1. SiO(SeO3) (P21/c, #14), (001) surface: r2SCAN+rVV10 surface energy 0.20 J/m²
2. Mg2Zr2(TeO6)(BO3)2 (C2), temperature: 300: Boltzmann equation in the hybrid HSE06 mean lattice thermal conductivity at 300 K by the Boltzmann equation in HSE06 6.90 W/(m K), lattice thermal conductivity in HSE06 at 300 K in the worst direction 6.40 W/(m K), ratio of the best direction's lattice thermal conductivity to the worst's at 300 K by the Boltzmann equation in HSE06 1.15, mean width of the phonons, as a share of their frequency, at 300 K by the Boltzmann equation in HSE06 1.27 %, share of the lattice thermal conductivity that is tunnelling between modes at 300 K by the Boltzmann equation in HSE06 4.77 %
3. K2AuP (Cmcm, #63): DFT-r2SCAN shear modulus 11 GPa, Young's modulus 30 GPa
4. (110)-oriented Ag2Bi2WO7 surface (Cc, #9): r2SCAN+rVV10 surface energy 0.79 J/m²
5. LiTiO2 (I41/amd, #141): DFT-PBEsol mean linear thermal expansion at 300 K in the full quasi-harmonic approximation by PBEsol 13.8 10⁻⁶/K, share of the positive part of the expansion at 300 K that modes with a negative Grüneisen parameter cancel, by PBEsol 0.00 %, lowest thermal expansion in any direction at 300 K by PBEsol 10.7 10⁻⁶/K, highest thermal expansion in any direction at 300 K by PBEsol 17.4 10⁻⁶/K
6. GdTiMoO6 (P21/m): r2SCAN+U shear modulus 88 GPa, Young's modulus 226 GPa
7. G-La2Si2O7 (P21/c), temperature: 300: Boltzmann equation in r2SCAN mean lattice thermal conductivity in r2SCAN at 300 K 1.46 W/(m K), lattice thermal conductivity in its worst direction at 300 K by the Boltzmann equation in r2SCAN 1.31 W/(m K), ratio of the best direction's lattice thermal conductivity to the worst's at 300 K by the Boltzmann equation in r2SCAN 1.23, mean width of the phonons, as a share of their frequency, at 300 K by the Boltzmann equation in r2SCAN 3.10 %, share of the lattice thermal conductivity that is tunnelling between modes at 300 K by the Boltzmann equation in r2SCAN 31.97 %
8. Ru2AlSi (Fm-3m, #225): DFT-r2SCAN density 8.45 g/cm³, energy above competing phases 9 meV/atom, cohesive energy 5.97 eV/atom, states at Fermi level 0.40 per eV per atom
9. (110)-oriented Mg2AlTaN4 surface (Pmn21, #31): DFT-r2SCAN surface energy 1.55 J/m²
10. NF3 (P-1, #2): r2SCAN+rVV10 shear modulus 5 GPa, Young's modulus 13 GPa
11. PtTeSe (R3m): r2SCAN+rVV10 bulk modulus 39 GPa
12. (110)-oriented Sc3GaO surface (Pm-3m, #221): DFT-PBEsol surface energy 1.63 J/m²
13. VWO4 (Cmmm, #65): r2SCAN+U lead of parallel spins over the best other order 2 meV per magnetic atom
14. ErZrRuIr (F-43m, #216): DFT-HSE06 (remark: 4f moments left out) net moment 0.00 μB per atom
15. BiNbO4 (C2/c, #15): a fit to the RPA's screening (on r2SCAN's bands) inverse range of the screening 1.37 Å⁻¹
16. Y3AsN4 (I-43m, #217): DFT-r2SCAN bulk modulus 146 GPa
17. Y2AlMoO6 (P21/c, #14): r2SCAN+U density 5.83 g/cm³, energy above competing phases 15 meV/atom
18. (021)-oriented NO2F surface (Cmcm, #63): r2SCAN+rVV10 surface energy 0.11 J/m²
19. Mg3B2O2 (R-3m, #166): DFT-r2SCAN resistivity at 300 K 45.6 μΩ cm
20. Ba2C12HF (P-6m2, #187): DFT-r2SCAN energy of formation -0.51 eV per atom
21. BaSrLa2O4 (P4/mmm), (102) surface: DFT-r2SCAN (remark: perhaps lowered by a distortion) surface energy 0.70 J/m²
22. AgCuHgZnBr6 (C2, #5): r2SCAN+rVV10 density 5.49 g/cm³, cohesive energy 2.44 eV/atom
23. LiAlP2S6 (P-31c, #163): HSE06+D3 volume 18.6 Å³ per atom
24. Rb3As4OBr2Cl4F7 (P1, #1): DFT-HSE06 energy of formation -1.79 eV per atom
25. Y2Ti3O9 (P21/c, #14): DFT-r2SCAN energy of formation -3.52 eV per atom
26. K2CN2 (C2/m, #12), temperature: 300: Boltzmann equation in PET-MAD, on a structure that the potential relaxed and DFT didn't mean width of the phonons, as a share of their frequency, at 300 K by the Boltzmann equation in a learned potential 8.06 %
27. WSb2O6 (Pc, #7): r2SCAN, at 0 K, by one route spontaneous polarisation 32.7 μC/cm²
28. PbTa2O6 (R-3m), (02-21) surface: DFT-r2SCAN surface energy 1.14 J/m²
29. zinc-blende MgSe (F-43m): DFT-PBEsol energy of formation -1.21 eV per atom [experiment: MgSe (phase not stated): formation enthalpy -1.414 eV/atom]
30. (10-11)-oriented BaHgSn surface (P63/mmc, #194): DFT-r2SCAN surface energy 0.59 J/m²
31. VCr2C2 (Cmcm): DFT-r2SCAN density 6.18 g/cm³, energy above competing phases 79 meV/atom, states at Fermi level 0.60 per eV per atom
32. LiGe3N4 (Pbca, #61), gap: G0W0, wavelength: 193, period: 100, width: 30, height: 150: r2SCAN+rVV10 with the gap of G0W0 from r2SCAN, with independent particles film's refractive index n at 193 nm 2.73, film's extinction coefficient k at 193 nm 0.76